Simulation summary

Formula & Space group & System & Functional & Remark & Result \\
\hline
glassy HfOF2 & - & ligand transfer F* + AlCl(CH3)2 → CH3* + AlFCl(CH3), which hands CH3 to a top Hf atom (originally bonded to 6 F), in-plane supercell area: 1.39 nm2 & ωB97M-V//r2SCAN+rVV10 & r2SCAN+rVV10 missed its lab check on barriers; a higher saddle may lie on the way; a lower path may exist; one site of one small amorphous model; the barrier may be largely the molecule's release from another site & intrinsic barrier from the adsorbed state 1.24 eV; transition-state energy relative to the separated reactants -0.78 eV; backward barrier from the adsorbed product state 1.41 eV; overall activation energy with desorption included, taken as the largest climb from any state to a later one 2.55 eV \\
reaction of [Mg(H2O)6]²⁺ with C5H7O2⁻ in water to give [Mg(C5H7O2)(H2O)4]⁺ and 2 H2O & - & ligand, in any protonation state: acetylacetonate & ωB97M-V/C-PCM//B3LYP-D4 with no outer waters & the same calculation in ωB97M-V/SMD missed its lab check & log K for binding at 25 °C 17.0 \\
amorphous HfF4 & - & reaction Hf* + 4 F* + 3 SiH4(g) → Hf vacancy + HfH3F(g) + 3 SiH3F(g) at a top Hf atom (originally bonded to 6 F), 1.39 nm² cell & HSE06-D3(BJ)//r2SCAN+rVV10 & r2SCAN+rVV10 missed its lab check on which materials etch; one site of one small amorphous model & energy change of the overall reaction per etched atom 6.12 eV \\
H2(ads) on CH2CHCH2-precovered Ir(111) with a CH2CHCH2 areal density of 1.9 × 10^14 cm⁻² & - & periodic surface cell of 1.03 square nanometres & rev-vdW-DF2 & - & net Bader charge of the adsorbate -0.01 e; work function shift upon adsorption 0.00 eV; upper end of the adsorbate's harmonic vibrational spectrum 4227 cm^-1 \\
amorphous mixed oxide of indium, gallium and zinc in the atomic proportions 1:1:2 & - & O atom (bonded to 1 In and 3 Zn; 3.71 Å from the defect) at an O vacancy (charge +2; the missing O was bonded to 1 In and 3 Zn; nearest metals In at 2.1 Å, Zn at 2.3 Å, Zn at 2.5 Å, Zn at 2.8 Å and Ga at 3.4 Å) & LAK on r2SCAN geometries & such values missed their lab check; a learned potential made the glass & ¹⁷O NMR quadrupolar coupling parameter C_Q -1.87 MHz \\
reaction H3PO4 + V(O)(OH)2(OV(O)(OH)2) → V(O)(OH)2(OP(O)(OH)2) + V(O)(OH)3 in aqueous solution & - & undissociated solutes at 1 mol L⁻¹ in pure water, no explicit solvent molecules & ωB97M-V/C-PCM//B3LYP-D4 & checked against only a few measurements & Gibbs free energy change for the reaction at 25 °C 7.9 kJ/mol \\
clean molybdenum (110) surface & - & reaction Ru(tmm)(CO)3 → Ru(tmm)(CO)2* + CO* (Ru(tmm)(CO)3 = tricarbonyl(trimethylenemethane)ruthenium) at a full inhibitor layer of trimethoxy(propyl)silane (bound by Si(nPr)(OMe)3 → SiC5H13O2* + CH2O* + ½ H2; 2.0 per nm²), less one molecule per cell,, 1.54 nm² slab cell, gas phase at 10 Pa & transition-state theory on optB88-vdW//r2SCAN+rVV10 & not checked against measurements; the inhibitors move aside, over an unknown barrier; the product can fall back, so it assumes a further step that takes 1 s; with estimated vibrations & log10 of the net turnover frequency in s⁻¹ at 150 °C, neglecting competing reactions -7.3; log10 of the net turnover frequency in s⁻¹ at 250 °C, neglecting competing reactions -5.9; log10 of the net turnover frequency in s⁻¹ at 350 °C, neglecting competing reactions -4.9 \\
the reaction CH2NH2* → CH2NH* + H* on Ni-terminated δ-Ni2Si(100) (axes b < a < c) & - & - & harmonic transition-state theory on r2SCAN+rVV10//rev-vdW-DF2 & the same calculation in rev-vdW-DF2 missed its lab check on barriers & log10 of the rate constant of the forward reaction in s⁻¹ at 200 °C 3.5; log10 of the rate constant of the forward reaction in s⁻¹ at 300 °C 5.4; log10 of the rate constant of the forward reaction in s⁻¹ at 400 °C 6.7; 300 °C reverse rate constant per site at unit coverages, log10(k/s⁻¹) 5.0 \\
YAG (Y3Al5O12) & Ia-3d & Cl on O's site & DD-RSH-CAM & a lower state may be missing; a charge may not be stable; the carriers may be the host's own; the host's gap may be too wide; this method missed its lab check & (-/0) level relative to the valence band maximum 7.44 eV; (-/0) level's depth below the conduction band minimum 0.65 eV \\
elementary step AlClF* → AlCl* + F* at the Al/Ir-terminated (110) surface of IrAl & - & - & rev-vdW-DF2 & this method puts whole depositions too far uphill & reaction energy E_rxn, non-interacting separate adsorbates 0.83 eV \\
TaCl5 on an initially clean TiO2(101) surface, anatase polymorph & - & adsorbed without dissociation, 0.86/nm² & ωB97M-V//r2SCAN+rVV10 & not checked against measurements & binding energy to the surface (negative if bound) -2.22 eV \\
Pt_4 on clean GaN(10-10) & - & lowest-energy geometry found, no chemical reaction with the support & rev-vdW-DF2 & the same calculation in r2SCAN+rVV10 missed its lab check & per-atom dissociation energy of the supported cluster into isolated adatoms 0.67 eV; dissociation energy for loss of one atom as an isolated adatom 1.24 eV; energy per atom above the bulk-metal reference 1.20 eV; fragmentation energy into adsorbed clusters of 2 and 2 atoms 1.79 eV \\